{"formula": "ThSbN", "sg": "C2/m", "xc": "r²SCAN+rVV10", "density [g/cm³]": 8.85, "energy above the convex hull of competing phases [meV per atom]": -5, "cohesive energy [eV per atom]": 6.14, "N(EF) [per eV per atom]": 0.06}
{"formula": "TiOBr", "sg": "Pmmn", "xc": "r²SCAN+D4", "density [g/cm³]": 4.22, "measured": "density 4.22 g/cm³ (293 K, pycnometry)"}
{"formula": "Ta₄CoC₂", "sg": "#194", "xc": "r2SCAN", "density [g/cm³]": 14.10, "energy above the convex hull of competing phases [meV per atom]": 123, "cohesive energy [eV per atom]": 7.87, "N(EF) [per eV per atom]": 0.32}
{"formula": "Ca7LaN3", "sg": "P3m1", "xc": "optB86b-vdW", "density [g/cm³]": 2.68, "energy above the convex hull of competing phases [meV per atom]": 40, "N(EF) [per eV per atom]": 0.47}
{"formula": "Cu₂GaAlO₄", "sg": "#164", "xc": "r2SCAN", "density [g/cm³]": 5.74, "energy above the convex hull of competing phases [meV per atom]": 11, "cohesive energy [eV per atom]": 5.07}
{"formula": "Ba2CuScO4", "sg": "P4/mmm", "xc": "r²SCAN+U+rVV10", "density [g/cm³]": 5.53, "energy above the convex hull of competing phases [meV per atom]": -38}
{"formula": "BaIr₂Ga₂", "sg": "#129", "xc": "r2SCAN", "density [g/cm³]": 10.92, "energy above the convex hull of competing phases [meV per atom]": 116, "cohesive energy [eV per atom]": 4.92, "N(EF) [per eV per atom]": 0.45}
{"formula": "VNi2P3", "sg": "Pnma", "xc": "r2SCAN", "density [g/cm³]": 5.75, "energy above the convex hull of competing phases [meV per atom]": 91, "cohesive energy [eV per atom]": 4.56, "N(EF) [per eV per atom]": 0.23}
{"formula": "Sc₅Zr₃N₈", "sg": "#166", "xc": "r2SCAN", "density [g/cm³]": 5.46, "energy above the convex hull of competing phases [meV per atom]": 3, "cohesive energy [eV per atom]": 6.84, "N(EF) [per eV per atom]": 0.21}
{"formula": "Co₂CuGe₂", "sg": "#62", "xc": "r2SCAN", "density [g/cm³]": 8.47, "energy above the convex hull of competing phases [meV per atom]": 127, "cohesive energy [eV per atom]": 4.18, "N(EF) [per eV per atom]": 0.44}
{"formula": "Hf3ZrC4", "sg": "Pm-3m", "xc": "PBEsol", "density [g/cm³]": 11.34, "energy above the convex hull of competing phases [meV per atom]": 3, "N(EF) [per eV per atom]": 0.14}
{"formula": "CaCu", "sg": "#11", "xc": "r2SCAN", "density [g/cm³]": 3.65, "energy above the convex hull of competing phases [meV per atom]": -10, "cohesive energy [eV per atom]": 3.10, "N(EF) [per eV per atom]": 0.48, "measured": "density 3.53 g/cm³ (β, X-ray diffraction)"}
{"formula": "NaVO2", "sg": "R-3m", "xc": "r2SCAN", "density [g/cm³]": 4.26, "energy above the convex hull of competing phases [meV per atom]": -45}
{"formula": "β-Cu₃Sb", "xc": "r2SCAN", "density [g/cm³]": 8.84, "energy above the convex hull of competing phases [meV per atom]": 210, "cohesive energy [eV per atom]": 3.35, "N(EF) [per eV per atom]": 0.26}
{"formula": "B2 YIr", "sg": "Pm-3m", "xc": "r2SCAN", "density [g/cm³]": 11.70, "energy above the convex hull of competing phases [meV per atom]": 0, "cohesive energy [eV per atom]": 6.48, "N(EF) [per eV per atom]": 0.25}
{"formula": "Na₃Cd₂Cl₇", "sg": "#36", "xc": "r2SCAN", "density [g/cm³]": 3.13, "energy above the convex hull of competing phases [meV per atom]": 21, "cohesive energy [eV per atom]": 2.93}
{"formula": "stannite Cu₂CdGeSe₄", "xc": "r²SCAN+rVV10", "density [g/cm³]": 5.73, "energy above the convex hull of competing phases [meV per atom]": 2, "cohesive energy [eV per atom]": 3.46, "measured": "density 5.45 g/cm³ (α, stannite type)"}
{"formula": "Tc₄FeAl₅", "sg": "#47", "xc": "r2SCAN", "density [g/cm³]": 6.91, "energy above the convex hull of competing phases [meV per atom]": 168, "cohesive energy [eV per atom]": 5.05, "N(EF) [per eV per atom]": 0.47}
{"formula": "wurtzite-stannite Cu₂CdGeS₄", "xc": "r2SCAN", "density [g/cm³]": 4.62, "energy above the convex hull of competing phases [meV per atom]": -3, "cohesive energy [eV per atom]": 3.58, "measured": "density 4.6 g/cm³ (orthorhombic, from X-ray cell)"}
{"formula": "Mn₃FeAl₄", "sg": "#123", "xc": "r2SCAN", "density [g/cm³]": 5.01, "energy above the convex hull of competing phases [meV per atom]": 14, "cohesive energy [eV per atom]": 3.89, "N(EF) [per eV per atom]": 0.48}
{"formula": "Sc₂(CN₂)₃", "sg": "#167", "xc": "r2SCAN", "density [g/cm³]": 2.35, "energy above the convex hull of competing phases [meV per atom]": -66, "cohesive energy [eV per atom]": 6.29}
{"formula": "Sc₂C", "sg": "#164", "xc": "r²SCAN+D4", "density [g/cm³]": 3.16, "energy above the convex hull of competing phases [meV per atom]": 27, "N(EF) [per eV per atom]": 0.44}
{"formula": "Zn₂GeS₄", "sg": "#121", "xc": "r2SCAN", "density [g/cm³]": 3.70, "energy above the convex hull of competing phases [meV per atom]": 6}
{"formula": "Ho4PtCd", "sg": "F-43m", "xc": "r2SCAN", "density [g/cm³]": 10.36, "energy above the convex hull of competing phases [meV per atom]": -32, "N(EF) [per eV per atom]": 0.76}